Simulation summary

formula, symmetry, method, density [g/cm³], average distance from each atom to its closest neighbor [Å], lattice parameter a [Å], unit-cell edge length b [Å], cell length c [Å], interaxial angle β in the conventional cell [deg]
KLiAg6Se4 (potassium lithium silver selenide), "Cm, #8", GGA-PBEsol, 6.221, 2.677, 16.27, 4.195, 8.926, 117.8